{"compound": "gas-phase reaction Mg(acac)2(C2H4) → Mg(acac)2 + C2H4", "system": "acac: acetylacetonato", "method": "CCSD(T)//PBE0-D3(BJ)", "remark": "not checked against measurements; a ligand is only loosely held", "BDE at 298 K [kJ mol⁻¹]": 13.1}
{"compound": "the gas-phase reaction SiH2(NEt2)2 → SiH(NEt2)2 + H", "method": "r2SCAN-D4//PBE0-D3(BJ)", "BDE at 298 K [kJ mol⁻¹]": 365.5}
{"compound": "the gas-phase reaction AlMe3(PMe3) → AlMe3 + PMe3", "method": "CCSD(T)//PBE0-D3(BJ)", "BDE at 298 K [kJ mol⁻¹]": 86.4}
{"compound": "gas-phase reaction Rh(thd)(CO)2 → Rh(thd)(CO) + CO", "system": "thd: 2,2,6,6-tetramethyl-3,5-heptanedionato", "method": "ωB97M(2)//PBE0-D3(BJ)", "remark": "not checked against measurements", "BDE at 298 K [kJ mol⁻¹]": 224.2}